First-principles data

| crystal | symmetry | system | theory | remark | result |
|---|---|---|---|---|---|
| amorphous In-Zn mixed oxide with a molar In-to-Zn ratio of 1:2 | - | Zn atom (bonded to 4 O; 3.59 Å from the defect) at an O vacancy holding one H (charge +1; as H on metal; the missing O was bonded to 2 In and 2 Zn; nearest metals Zn at 1.9 Å, In at 2.0 Å, Zn at 2.3 Å, In at 2.4 Å and Zn at 3.3 Å) | r2SCAN | such values missed their lab check; a learned potential made the glass | quadrupole coupling C_Q of ⁶⁷Zn -15.6 MHz; field-gradient asymmetry η 0.59 |
| amorphous-phase In2O3 | - | O atom (bonded to 4 In; 2.93 Å from the defect) at interstitial H (charge -1; as a hydroxyl; nearest metals In at 2.3 Å, In at 2.6 Å, In at 2.7 Å, In at 2.9 Å and In at 3.0 Å) | LAK on r2SCAN geometries | such values missed their lab check; a learned potential made the glass; metals trap two of the electrons, and in HSE06 such forms are almost never as stable as charge +1; includes a lasting rearrangement of the glass | quadrupole coupling C_Q of ¹⁷O 4.37 MHz |
| clean ZrN(100) surface | - | ordered monolayer of the amine C4H11N (R-NH2 → RNH2*, R = butyl), packing density 3.18 molecules/nm², 1 per supercell | optB88-vdW on rev-vdW-DF2 geometries | this kind of calculation missed its lab check; such changes were mostly too negative; noisy by about 0.05 eV; its size may be too small, as electrons can leak through the layer | change in work function on coating -1.04 eV |
| baddeleyite (ZrO2) | - | Ta dopant on a Zr site, total spin moment of 0 μB in the +1 charge state and 1 μB in the 0 charge state | r2SCAN | the host also self-traps holes; such energies were too low in their lab check | vertical emission energy if radiative (hole capture at charge 0) 3.20 eV |
| an extra Ti atom in amorphous HfAl2O5 | - | mean over cells' lowest sites | r2SCAN+rVV10 on r2SCAN geometries | not checked against measurements; a learned potential made the glass; an electronic state is unsure | transition level above valence band (+3/0) 3.70 eV |
| As dangling bond (backed by one Al, one Ga and one In) near the interface of Al2O3 on As-terminated In0.5Ga0.5As(001) | - | 1.1 Å into the In0.5Ga0.5As from interface 1, the upper As-terminated (001) face of In0.5Ga0.5As against Al2O3, total charge 0, reaction: As-H + H2O → As-OH + H2 | RPBE | one path at one site in one model; an end point may not be fully relaxed; may include a change elsewhere in the stack; the path dips below its end; not checked against measurements | energy of the final state relative to the neutral passivated site alone and H2O in the gas 1.91 eV |
| the reactant complex of the gas-phase protolysis MoBr4 + HCOOH → Mo(HCOO)Br3 + HBr | - | triplet | ωB97X-D3(BJ) | - | entropy at 298 K and 1 bar relative to the separated reactants -146.5 J/(mol K); total Hirshfeld charge on the first reactant's atoms -0.15 e; net spin population on the first reactant's atoms 1.96 |
| hydroxylated (-111) face of monoclinic-phase HfO2 bearing 2.3 terminal and 2.3 bridging OH groups per square nanometer | - | N atom (in C8H19N2OW; bonded to C and W, and to Hf of the surface) of the adsorbed product of the step O-W(NtBu)2(NMe2)* + H2O → O-W(NtBu)2(OH)* + HNMe2 (earlier: W(NtBu)2(NMe2)2 binds at O-H and loses NMe2 as HNMe2), areal coverage of 0.76 per square nanometer | PBEsol ΔSCF on r2SCAN+rVV10 geometries | its lab check passed, but had no case like this; the product may have lower forms | core-level N 1s binding energy (from the vacuum level of the adsorbate-free surface, calibrated to one measured line) 402.43 eV |
| interstitial H in non-crystalline Sn-Zn oxide of metal ratio Sn:Zn = 1:2 | - | sample #3 (154 atoms), Fermi level at the CBM, relative to ½H2 | r2SCAN | a learned potential made the glass; the activation energy is too high, to judge by measurements on In-Ga-Zn oxides | lowest formation energy plus long-range migration barrier (charge +1) 0.06 eV |
| hydroxylated α-Al2O3(0001) with 15.3 bridging OH/nm² | - | reaction O-H* + MgCp2 → O-Mg(C5H5)* + CpH (first ligand exchange), A = 1.37 nm² per surface cell | ωB97M-V//r2SCAN+rVV10 | r2SCAN+rVV10 missed its lab check on barriers; a higher saddle may lie on the way; the path ends above the lowest product, and the step's own rise may be far lower | overall barrier (largest rise from any state to a later one, desorption included) 0.91 eV |
| tetragonal Al3Ru2 | I4/mmm, No. 139 | V_Al–B complex, most stable inequivalent Al site, B with 4 Ru + 1 Al neighbours, including the vacancy formation energy, α-rhombohedral B as reference, Al removed to elemental Al | r2SCAN | not checked against measurements | solution energy (without zero-point energy) 1.37 eV |
| formation of gas-phase BeCl2 from crystalline BeCl2 | - | framework structure, space group I41/acd, 16 formula units per primitive cell | rev-vdW-DF2 | this method missed its lab check on differences between like compounds | change in zero-point energy on sublimation -3.9 kJ/mol |
| amorphous 5:1:3 indium-gallium-zinc oxide | - | O atom (bonded to 2 In and 2 Zn at 2.01 to 2.23 Å), no defects, quench #5 | r2SCAN with semicore states | such values missed their lab check; a learned potential made the glass | quadrupole coupling C_Q of ¹⁷O 2.91 MHz |
| added helium atom in amorphous Ti42Si8N50 | - | averaged over cells, tunneling neglected | PBEsol + harmonic transition-state theory on rescaled r2SCAN geometries and vibrations | not checked against measurements; a cell of the glass isn't fully settled; the settled glass's own saddles weren't calculated, which makes the barrier unsure; a most stable site has a host atom moved to another place, and a lower one may have been missed; mostly host atoms move at a saddle, so the prefactor is poor; for H in metallic glasses such barriers are mostly above the measured ones; a learned potential made the glass; may be off by several orders of magnitude | log10 of the diffusivity in m²/s (25 °C) -41.8; log10 of the diffusivity in m²/s (100 °C) -34.8; log10 of the diffusivity in m²/s (400 °C) -22.5 |
| MgZnO2 (Pmc21) with Ce on 12.5% of the Zn sites (2.6×10²¹ cm⁻³) | - | ordered alloy, periodic array of neutral dopants, at the undoped r2SCAN lattice, no spin-orbit coupling | r2SCAN | the same calculation in HSE06 missed its lab check; dopant states pin the Fermi level, so the carrier count is an estimate | rise of the absorption edge (undoped host with as many electrons in rigid bands) 1.377 eV; optical effective mass (undoped host with as many electrons in rigid bands) 0.557 m_e; unscreened plasma energy (undoped host with as many electrons in rigid bands) 2.22 eV |
| single adatom of Co at a step of type A (square microfacet) on Au(111) | - | - | transition-state theory on PBEsol with r2SCAN+rVV10's prefactor | the same calculation in r2SCAN+rVV10 missed its lab check on barriers; the prefactor is assumed, and may be tenfold off | rate per path of descending the step by exchange (25 °C) 5.7e+10 s⁻¹ |
| 4H-SiC | P6_3mc, No. 186 | B–Sc defect pair (B_Si–Sc_Si), polytype 4H, defect charge 0, Si position with 4-fold C coordination at 1.88-1.89 Å | r2SCAN | - | Bader charge of Si (one atom 2.7 Å from the defect's centre, the higher in value of 2 sorts there) 2.72 e; Bader charge of Si (one atom 2.8 Å from the defect's centre) 2.65 e; Bader charge of C (one atom 2.8 Å from the defect's centre) -1.90 e; Bader charge of C (one atom 3.4 Å from the defect's centre) -2.68 e; Bader charge of C (one atom 3.5 Å from the defect's centre) -2.63 e; Bader charge of Si (one atom 3.9 Å from the defect's centre) 2.73 e |
| freestanding GaN thin film with (0001) orientation and 7 cation layers derived from the wurtzite structure (P63mc) | - | 2×2 lateral cell, 3 adsorbed OH⁻ on the positive polar face and 3 H⁺ on the negative one, 1 Al on Ga sites per 35 Å² in the first cation layer of the negative face | one-shot HSE06 on r2SCAN+rVV10 orbitals and geometries | not checked against measurements | solution energy (taking up wurtzite AlN and giving off wurtzite GaN) 0.040 eV per Al |
| clean AlN(11-20) | - | reaction CBr4(g) → CBr3* + Br* (dissociative adsorption; CBr3 goes to the N atom and Br to the Al atom) at two bonded surface atoms (bare Al and bare N), 1.07 nm² cell | HSE06-D3(BJ)//r2SCAN+rVV10 | not checked against measurements | adsorption energy before reaction (negative if bound) -1.24 eV; reaction energy (from the separated reactants to the product) -3.77 eV |
| clean (0001) surface of β-Si3N4 | - | surface N atom (bonded to 2 Si, and to C of the adsorbate; 0.3 Å below the adsorbate-free surface's top heavy atom) beside intact adsorbed Ru(EtCp)2, areal coverage of 0.67 per square nanometer | HSE06 ΔSCF on r2SCAN+rVV10 geometries | its lab check passed, but had no case like this; the surface is metastable, as it has a lower form; partly dissociated, with a bond stretched by over 18% | core-level N 1s binding energy (from the vacuum level of the adsorbate-free surface, calibrated to one measured line) 402.90 eV; core-level N 1s binding-energy shift (relative to the substrate's own line) 0.24 eV |
| Rh_i in amorphous LaAlO3 | - | q = 0 e, averaged over the simulation cells | HSE06 on r2SCAN geometries | not checked against measurements; a learned potential made the glass | barrier to migrate 10 Å from its lowest site 1.71 eV |
| amorphous Ga-Zn mixed oxide with a molar Ga-to-Zn ratio of 1:2 | - | Zn atom (bonded to 4 O; 3.20 Å from the defect) at an O vacancy holding one H (charge +1; as H on metal; the missing O was bonded to 1 Ga and 3 Zn; nearest metals Ga at 1.9 Å, Zn at 2.0 Å, Zn at 2.5 Å, Zn at 2.6 Å and Zn at 3.5 Å) | r2SCAN | such values missed their lab check; a learned potential made the glass | quadrupole coupling C_Q of ⁶⁷Zn -23.1 MHz; field-gradient asymmetry η 0.61 |
| amorphous Ga-Zn mixed oxide with a molar Ga-to-Zn ratio of 5:1 | - | Ga atom (bonded to 4 O and 1 H; to 6 O without the defect; 2.13 Å from the defect) at an O vacancy holding one H (charge +1; as H on metal; the missing O was bonded to 3 Ga; nearest metals Ga at 1.8 Å, Ga at 2.3 Å, Ga at 3.1 Å, Zn at 3.1 Å and Ga at 3.5 Å) | r2SCAN | such values missed their lab check; a learned potential made the glass; the sign means little, as η is near 1 | quadrupole coupling C_Q of ⁷¹Ga 16.5 MHz; field-gradient asymmetry η 0.94 |
| diamond (C) | - | N–Sn defect pair (N_C–Sn_C), charge 0, spin 1/2, about Cs symmetry, nucleus: N with 2 C at 1.41 Å and 1 Sn at 1.85 Å, part of the defect, 2.01 Å from the atom with the most spin | r2SCAN on HSE06 geometries | in a test radical the isotropic part was over 25% off the all-electron value | isotropic ¹⁴N hyperfine coupling a 129 MHz; axial ¹⁴N hyperfine coupling b (A∥ = a + 2b) 9.78 MHz |
| aqueous-phase reaction in which ClO⁻ oxidizes the Ge-Ge bond of the germanium model cluster GeH(OH)2-GeH3 | - | 3 more waters included explicitly, 1 mol dm⁻³ etchant, oxidation proceeds stepwise | ωB97M-V/SMD//B3LYP-D4 | this method missed its lab check; only the oxidant's O transfer was searched, and its Cl transfer may be much faster; ωB97M-V's barriers for Ge and SiGe are far above those from measured etch rates | gas-phase electronic part of the Gibbs energy barrier at 25 °C -62.5 kJ/mol; continuum solvation part of the Gibbs energy barrier at 25 °C 74.3 kJ/mol; zero-point part of the Gibbs energy barrier at 25 °C 13.7 kJ/mol; thermal enthalpy part of the Gibbs energy barrier at 25 °C -4.7 kJ/mol; entropic (-TΔS) part of the Gibbs energy barrier at 25 °C 66.7 kJ/mol |
| rhombohedral LaAlO3 | R-3c | In on Al's site | HSE06 | - | distance from the In atom to its nearest neighbour, O (charge +1) 2.05 Å; displacement of the In atom from the lattice site (charge +1) 0.03 Å; distance from the In atom to its nearest neighbour, O (charge 0) 2.06 Å; displacement of the In atom from the lattice site (charge 0) 0.00 Å |
| ZrB2 | P6/mmm | F migration by the interstitial mechanism | PBEsol on rescaled r2SCAN geometries | not checked against measurements | migration barrier for diffusion within the (001) plane (without zero-point energy) 1.24 eV; migration barrier for diffusion within the (001) plane (with zero-point energy from r2SCAN) 1.21 eV |
| SiHI2 on Si-terminated Mo3Si(110) with 17.7 Mo atoms per nm² preadsorbed | - | in-plane cell area 1.35 nm² | rev-vdW-DF2 | an adsorbed state may be short-lived | shortest bond from adsorbate I to surface Mo 2.82 Å; shortest bond from adsorbate Si to surface Mo 2.50 Å; I-Si bond length within the adsorbate 2.65 Å; Si-H bond length within the adsorbate 1.50 Å |
| the aqueous conversion of [Fe(C2H7NO)(OH)(H2O)2]⁺ (distorted trigonal bipyramidal, quintet, ligand bound by 1 alcohol OH and 1 amine N, protonated at coordinated alcohol O) to [Fe(C2H7NO)(OH)(H2O)3]⁺ (trigonal bipyramidal, quintet, ligand bound by 1 amine N, protonated at alcohol O) | - | balanced by liquid water; ligand, in any protonation state: ethanolamine | LC-ωPBE-D3(BJ)/SMD//B3LYP-D4 with no outer waters | not checked against measurements | standard Gibbs energy change at 25 °C 16.8 kJ/mol |
| amorphous Ga-Zn oxide (Ga:Zn = 1:1) | - | O atom (bonded to 2 Ga and 1 Zn at 1.88 to 2.00 Å), defect-free, quenched sample 7 | r2SCAN with semicore states | such values missed their lab check; a learned potential made the glass | quadrupole coupling C_Q of ¹⁷O 4.08 MHz |
| BaF2 | Fm-3m | fluorite-type structure, in shear on (111) along [11-2], other stresses relaxed | r2SCAN | - | distance between the F-F neighbours that the load stretches most (at 0% shear strain) 3.097 Å; distance between the F-F neighbours that the load stretches most (at 1.4% shear strain) 3.112 Å; distance between the F-F neighbours that the load stretches most (at 3.5% shear strain) 3.133 Å; distance between the F-F neighbours that the load stretches most (at 7% shear strain) 3.168 Å; distance between the F-F neighbours that the load stretches most (at 10.5% shear strain) 3.202 Å; distance between the F-F neighbours that the load stretches most (at 14% shear strain) 3.236 Å |
| an adatom of Te on free-standing monolayer 2H-WSe2 | - | - | r2SCAN+rVV10 | not checked against measurements | binding energy of the free neutral atom to the sheet (positive if bound) 0.87 eV |